Calculated properties

crystal & space group & system & method & remark & result \\
\hline
amorphous In-Ga-Zn oxide (In:Ga:Zn = 5:1:3) & - & Zn atom (bonded to 4 O at 1.95 to 2.00 Å), defect-free, quenched sample 1 & r2SCAN with semicore states & such values missed their lab check; a learned potential made the glass & QCC C_Q for Zn-67 16.8 MHz \\
WO(ads) on Si-terminated WSi2(112), tetragonal phase & - & - & rev-vdW-DF2 & this method missed its lab check & formation energy with W(s), H2O(g) and H2(g) as reference states -0.41 eV \\
clean Ru(0001) surface & - & surface Ru atom (bonded to H and 9 Ru, and to S of the adsorbate; 0.1 Å above the adsorbate-free surface's top heavy atom; one of 2 alike) beside reacted H2S (split into S (on Ru) and 2 × H (on Ru)), adsorption density 0.99 nm⁻² & PBEsol ΔSCF on r2SCAN+rVV10 geometries & other products may be lower & Ru 3d5/2 core-level binding energy relative to E_F (calibrated against one experimental peak) 279.79 eV; ruthenium 3d5/2 core-electron binding energy shift (ΔCEBE) from the same level in the substrate -0.20 eV \\
HF2⁻-induced Si–Si bond breaking in water at SiF-Si underneath the dimer of the H-passivated Si9 cage mimicking Si(100) & - & associative attack at 1 molar etchant, with 3 more water molecules included explicitly & LC-ωPBE-D3(BJ)/SMD//B3LYP-D4 & this method missed its lab check; no saddle was found, so a constrained structure stands in for it & relative Gibbs energy of TS3 at 25 °C (Si-F bond formation and H transfer, separated reactants = 0) 101.9 kJ mol⁻¹ \\
amorphous In-Ga mixed oxide with a molar In-to-Ga ratio of 2:1 & - & O atom (bonded to 4 In; 2.59 Å from the defect) at interstitial H (charge -1; as H on metal; nearest metals In at 1.9 Å, In at 1.9 Å, Ga at 2.5 Å, Ga at 2.6 Å and In at 3.2 Å) & r²SCAN & not checked against measurements; a learned potential made the glass; usually not the lowest form at this charge; includes a lasting rearrangement of the glass; without the cell's charged background, about 0.2 eV higher per unit of positive charge; with the core hole its sign may differ & O 1s BE shift (initial state only) vs. mean O BE of the defect-free film 0.19 eV; defect-induced initial-state shift in the O 1s binding energy of the same atom 0.09 eV \\
clean α-Al2O3(0001) surface & - & N atom (in C9H24HfN3; bonded to 2 C and Hf) of the adsorbed product of the step Hf(NEtMe)4 → Hf(NEtMe)3* + NEtMe*, adsorption density 0.73 nm⁻² & PBEsol ΔSCF on r2SCAN+rVV10 geometries & its lab check passed, but had no case like this; the product may have lower forms & N 1s XPS binding energy referred to the vacuum level of the surface before adsorption and calibrated to a single measured peak 402.81 eV \\
Te1 Zn1 & - & Hf substitutional on Zn (Hf_Zn) & r2SCAN+rVV10 & the spin is unsure & number of singly occupied orbitals in the +2 charge state 0.0; number of singly occupied orbitals in the +1 charge state 1; number of singly occupied orbitals in the -1 charge state 1; number of singly occupied orbitals in the -2 charge state 0.0; Hf local moment for q = +1 (PAW sphere) 0.59 μB; Hf local moment for q = -1 (PAW sphere) 0.54 μB \\
monoclinic HfO2 & P2_1/c & La substitutional on Hf (La_Hf), ground-state structure at each charge state q & r²SCAN & the supercell may bias an open shell's anisotropy; not checked against measurements & dE_f/dε for biaxial strain in the (001) plane, tension positive, q = 0 -237 meV/%; ∂E_form/∂ε for [100] uniaxial loading with free lateral relaxation, tensile strain positive, charge 0 -47 meV/% \\